{"formula": "LiAgCu4Ga2S8", "sg": "Amm2", "xc": "r²SCAN", "remark": "doubtful: it includes the strain energy of another functional's geometry", "mixing enthalpy with respect to I-42m AgCu2GaS4 and I-42m LiCu2GaS4 [meV/atom]": -3.766}